compound  space group  system  functional  valence band maximum below the vacuum level [eV]
tetragonal RbLiSe  P4/nmm, tetragonal  (1 0 0) face, thickness t = 6.8 Å  HSE06 hybrid DFT  4.58
orthorhombic Ag2SnTiS4  Pmn2_1, orthorhombic  (0 1 0) face, thickness t = 13.1 Å  r2SCAN+D3(BJ)  5.75